Simulation summary

With r²SCAN, we obtain for a single interstitial Sn atom in a-Cu50Ta50 (largest interstitial voids as initial sites, relaxed, arithmetic mean over sites) (remark: not checked against measurements; a learned potential made the glass; other atoms move most in some hops) a solution energy at the easiest hop's saddle (against bulk Sn) of 1.77 eV. Calculations on an extra Sn atom in amorphous Ru50Ta50 (relaxed from the largest voids, mean over sites) with r²SCAN (remark: not checked against measurements; a learned potential made the glass; other atoms move most in some hops; some hops end in hardly any well) yield a solution energy at the easiest hop's saddle (against bulk Sn) of 2.13 eV. Calculations on a single interstitial Rh atom in a-Ni50Ta50 (largest interstitial voids as initial sites, relaxed, arithmetic mean over sites) with r²SCAN (remark: not checked against measurements; a learned potential made the glass; other atoms move most in some hops) yield a solution energy at the easiest hop's saddle (against bulk Rh) of 1.17 eV. Calculations on a single interstitial Ru atom in a-Ru72B28 (largest interstitial voids as initial sites, relaxed, arithmetic mean over sites) with RPBE on r²SCAN geometries (remark: not checked against measurements; a learned potential made the glass; other atoms move most in some hops; a lower path may be missing) yield a solution energy at the easiest hop's saddle (against bulk Ru) of 2.49 eV. Calculations on an extra Ti atom in amorphous Ru80P20 (relaxed from the largest voids, mean over sites) with r²SCAN (remark: not checked against measurements; a learned potential made the glass; other atoms move most in some hops) yield a solution energy at the easiest hop's saddle (against bulk Ti) of 0.62 eV. With PBEsol on r²SCAN geometries, we obtain for an extra Mo atom in amorphous Ru50Zr50 (relaxed from the largest voids, mean over sites) (remark: not checked against measurements; a learned potential made the glass; some hops end in hardly any well; other atoms move most in some hops; some hops don't start from their lowest state) a solution energy at the easiest hop's saddle (against bulk Mo) of 1.90 eV. With PBEsol on r²SCAN geometries, we obtain for a single interstitial Cu atom in a-Pd80Si20 (largest interstitial voids as initial sites, relaxed, arithmetic mean over sites) (remark: not checked against measurements; a learned potential made the glass; some hops end in hardly any well) a solution energy at the easiest hop's saddle (against bulk Cu) of 1.27 eV. Calculations on a single interstitial Ni atom in a-Ni50Zr50 (largest interstitial voids as initial sites, relaxed, arithmetic mean over sites) with r²SCAN (remark: not checked against measurements; a learned potential made the glass; some hops end in hardly any well) yield a solution energy at the easiest hop's saddle (against bulk Ni) of 0.33 eV. With PBEsol on r²SCAN geometries, we obtain for a single interstitial Ru atom in a-Cu50Zr50 (largest interstitial voids as initial sites, relaxed, arithmetic mean over sites) (remark: not checked against measurements; a learned potential made the glass; some hops end in hardly any well) a solution energy at the easiest hop's saddle (against bulk Ru) of 0.15 eV. With r²SCAN, we obtain for an extra Mg atom in amorphous Ru50Ta50 (relaxed from the largest voids, mean over sites) (remark: not checked against measurements; a learned potential made the glass; other atoms move most in some hops) a solution energy at the easiest hop's saddle (against bulk Mg) of 2.54 eV. With r²SCAN, we obtain for a single interstitial Ru atom in a-Ni50Zr50 (largest interstitial voids as initial sites, relaxed, arithmetic mean over sites) (remark: not checked against measurements; a learned potential made the glass; other atoms move most in some hops; some hops don't start from their lowest state) a solution energy at the easiest hop's saddle (against bulk Ru) of 0.47 eV. Calculations on an extra Si atom in amorphous Ru70Ta30 (relaxed from the largest voids, mean over sites) with RPBE on r²SCAN geometries (remark: not checked against measurements; a learned potential made the glass; other atoms move most in some hops) yield a solution energy at the easiest hop's saddle (against bulk Si) of -0.19 eV. With PBEsol on r²SCAN geometries, we obtain for a single interstitial Ti atom in a-Cu50Ta50 (largest interstitial voids as initial sites, relaxed, arithmetic mean over sites) (remark: not checked against measurements; a learned potential made the glass; some hops end in hardly any well) a solution energy at the easiest hop's saddle (against bulk Ti) of 1.76 eV. Calculations on a single interstitial Au atom in a-Pd78Cu6Si16 (largest interstitial voids as initial sites, relaxed, arithmetic mean over sites) with r²SCAN (remark: not checked against measurements; a learned potential made the glass; other atoms move most in some hops; some hops end in hardly any well) yield a solution energy at the easiest hop's saddle (against bulk Au) of 1.32 eV. Calculations on a single interstitial Li atom in a-Ru50Ta50 (largest interstitial voids as initial sites, relaxed, arithmetic mean over sites) with RPBE on r²SCAN geometries (remark: not checked against measurements; a learned potential made the glass; some hops end in hardly any well) yield a solution energy at the easiest hop's saddle (against bulk Li) of 1.67 eV. Calculations on an extra Cu atom in amorphous Ni60Nb40 (relaxed from the largest voids, mean over sites) with r²SCAN (remark: not checked against measurements; a learned potential made the glass; other atoms move most in some hops) yield a solution energy at the easiest hop's saddle (against bulk Cu) of 1.82 eV.